DFT results

Q: What does HSE06 give for orthorhombic ordered SiSe0.75S0.25 [Pmn21, orthorhombic]?
A: The computed min. direct gap is 0.53 eV.

Q: What does PBEsol give for cubic HfPdCuIn [F-43m, cubic]?
A: The modulus of rigidity is 42 GPa and the E-modulus is 116 GPa.

Task: estimate the r2SCAN result for tetragonal Fe8Zn [I4/mmm, tetragonal].
Answer: Ep,mid/Ep,max of the three principal plasma energies 0.89, fraction of incident solar radiation absorbed by a flat surface 37 %, visible light transmittance of a film 10 nm thick 24 %, plasmonic FOM (−Re ε/Im ε) at 250 nm 0.69, reflectance (250 nm) 52 % and polarization-dependent reflectance difference (250 nm) 2 points

Task: estimate the rev-vdW-DF2 result for Pd2PtAg [Pmmm].
Answer: V/N 15.6 Å³ per atom

Q: What does r2SCAN give for tetragonal Ti6C2O [P42/mnm, tetragonal]?
A: The magnetic moment per atom is 0.00 μB per atom.

Q: What does r²SCAN+rVV10, for the best-conducting or the mean polarisation give for Sr3ZnGa [Cmcm] (remark: above a zero of ε1 at 4.23 eV that is too damped to count)?
A: The lowest plasmon energy (best-conducting or mean polarization) is 9.33 eV.

Task: estimate the r²SCAN+rVV10 result for the (100) surface of Hg2GeSiAs4 [I-4].
Answer: E_surf 0.69 J m⁻²

Task: estimate the r²SCAN+rVV10 result for a hexagonal Zr10In3Bi3(10-12) slab [P-62m, hexagonal].
Answer: work function 4.06 eV

Q: What does Boltzmann equation in the hybrid HSE06 give for NaGd2Se3 [Immm]?
A: The coherence (tunnelling) conductivity normalised to total κL at 300 K (HSE06 + BTE) is 0.99 % and the HSE06-BTE average phonon linewidth normalized by frequency at 300 K is 1.90 %.

Q: What does r2SCAN give for a monoclinic AlNbO4(110) slab?
A: The E_surf is 0.98 J m⁻².

Q: What does r2SCAN give for tetragonal Fe3CoAl4 [P4/mmm, tetragonal]?
A: The modulus of rigidity is 99 GPa and the E-modulus is 243 GPa.

Task: estimate the derived from HSE06, and from the Bethe-Salpeter equation (on r²SCAN's bands, from G0W0's gap), with any spin-orbit correction result for orthorhombic Ca3Ga4O9 [Cmm2, orthorhombic].
Answer: lowest bright exciton energy (incl. any SOC shift) 4.94 eV

Task: estimate the r²SCAN+rVV10 result for rhombohedral CdAlSbTe [R3m, rhombohedral].
Answer: lattice thermal conductivity along the most conductive direction at 300 K (BTE, r2SCAN) 9.11 W/(m·K)

Task: estimate the r²SCAN+D4 result for rhombohedral Bi10Se3 [R-3m, rhombohedral].
Answer: bulk modulus B0 34 GPa

Task: estimate the r2SCAN result for tetragonal Ti4Re3Ni [P4/mmm, tetragonal].
Answer: formation energy from the elements -0.45 eV per atom

Task: estimate the DD-RSH-CAM with spin-orbit coupling result for K2WO4 [C2/m].
Answer: computed band gap 8.74 eV